Sb-site-doped GaSb (F-43m) with 5.5×10²⁰ S atoms per cm³ (3.12% of that sublattice) (periodic array of neutral dopants, at the undoped r2SCAN+rVV10 lattice, no spin-orbit coupling) was studied in DFT-r2SCAN (remark: not checked against measurements), where its height of the L valley above the bottom of the conduction band in the pure host equals 0.194 eV, its L-valley energy shift with respect to the CB edge due to doping equals 0.080 eV, its energy above the CBM of the electron valley 0.81 of the way from the zone center to X, without doping equals 0.557 eV and its (E_Δ − E_c)_doped − (E_Δ − E_c)_undoped for the conduction valley at k = 0.81 ΓX equals 0.144 eV.

Ga-site-doped GaP (F-43m) with 7.7×10²⁰ Tl atoms per cm³ (3.12% of that sublattice) (periodic array of neutral dopants, at the undoped r2SCAN lattice, no spin-orbit coupling) was studied in DFT-r2SCAN (remark: not checked against measurements), where its height of the L valley above the bottom of the conduction band in the pure host equals 0.184 eV, its L-valley energy shift with respect to the CB edge due to doping equals -0.007 eV, its undoped-host Γ-valley offset E_Γ − E_c equals 0.486 eV and its dopant-induced change in the offset of the zone-center conduction valley from the band edge equals -0.028 eV.

Within HSE06 on r2SCAN geometries, Ge-substituted GaP (F-43m, Ga-site dopant fraction 6.25%, dopant concentration 1.5×10²¹ cm⁻³) (periodic array of neutral dopants, at the undoped r2SCAN lattice, no spin-orbit coupling) (remark: not checked against measurements; its carriers are neither clearly free nor bound) is found to have a height of the L valley above the bottom of the conduction band in the pure host of 0.238 eV and an undoped-host Γ-valley offset E_Γ − E_c of 0.505 eV.

Sb-site-doped AlSb (F-43m) with 5.4×10²⁰ Se atoms per cm³ (3.12% of that sublattice) (periodic array of neutral dopants, at the undoped r2SCAN+rVV10 lattice, no spin-orbit coupling) was studied in DFT-r2SCAN (remark: not checked against measurements; its carriers are neither clearly free nor bound), where its height of the L valley above the bottom of the conduction band in the pure host equals 0.229 eV and its undoped-host Γ-valley offset E_Γ − E_c equals 0.626 eV.

Ga-site-doped GaP (F-43m) with 3.9×10²⁰ Mg atoms per cm³ (1.56% of that sublattice) (periodic array of neutral dopants, at the undoped r2SCAN lattice, no spin-orbit coupling) was studied in LAK on r2SCAN geometries (remark: not checked against measurements), where its height of the L valley above the bottom of the conduction band in the pure host equals 0.229 eV, its L-valley energy shift with respect to the CB edge due to doping equals -0.002 eV, its undoped-host Γ-valley offset E_Γ − E_c equals 0.660 eV and its dopant-induced change in the offset of the zone-center conduction valley from the band edge equals -0.012 eV.